GGA-PBEsol run on MgZnCd2S2Se2 (Pm) finished: formation energy = -0.78 eV per atom
MACE-MPA-0+D3(BJ) (machine-learned potential) run on Sb4Se3 (R-3m) finished: formation energy = -0.22 eV per atom
r²SCAN run on KVTe3 (C2221) finished: formation energy = -0.62 eV per atom
GGA-PBEsol run on HfNb3PtIn (P1) finished: formation energy = -0.27 eV per atom
DFT-LDA run on Na2ThSb2 (P-3m1) finished: formation energy = -0.61 eV per atom
rev-vdW-DF2 run on Co3In2Ge (Cmmm) (remark: doubtful: it includes the strain energy of another functional's geometry) finished: formation energy = 0.04 eV per atom
HSE run on Hf4PtCu (P4/mmm) finished: formation energy = -0.47 eV per atom
HSE run on NiAsSe (Pmn21) finished: formation energy = -0.32 eV per atom
r²SCAN run on ZrTa2Ru (P4mm) finished: formation energy = -0.28 eV per atom
WC run on ordered GaP0.8Sb0.2 (R3m) (remark: doubtful: it includes the strain energy of another functional's geometry) finished: formation energy = -0.29 eV per atom
HSE run on ordered W0.625Mo0.375 (P-4m2) finished: formation energy = 0.15 eV per atom
PBEsol+D3(BJ) run on Mg2AlGeP (P21/m) (remark: doubtful: it includes the strain energy of another functional's geometry) finished: formation energy = -0.30 eV per atom
mBEEF run on HgIn2Se4 (P-42m) finished: formation energy = -0.50 eV per atom
optB88-vdW run on Cs4OBrI (I4mm) finished: formation energy = -1.87 eV per atom
PET-OMat-S (machine-learned potential) run on CaAsH (P21/m) finished: formation energy = -0.68 eV per atom
RPA@r²SCAN run on MoNi3 (Pmmm) finished: formation energy = 0.02 eV per atom
r²SCAN+SOC run on La2Al2TeSe3 (Pm) finished: formation energy = -1.48 eV per atom
GGA-PBEsol run on CdInPSe (R3m) finished: formation energy = -0.37 eV per atom
PET-MAD-S 1.6 (machine-learned potential) run on In3AlP3As (Amm2) finished: formation energy = -0.44 eV per atom
DFT-LDA run on LaCeNi2O6 (R32) (remark: doubtful: it includes the strain energy of another functional's geometry) finished: formation energy = -2.51 eV per atom
HSE run on HfIrCu2 (P4/mmm) (remark: doubtful: it includes the strain energy of another functional's geometry) finished: formation energy = -0.32 eV per atom
r²SCAN+rVV10+SOC run on ScBiS3 (P21/m) finished: formation energy = -1.30 eV per atom
r²SCAN run on AgGa2Al5 (Fmmm) finished: formation energy = 0.07 eV per atom
r²SCAN run on Cd2HgBe2S5 (R3m) finished: formation energy = -0.72 eV per atom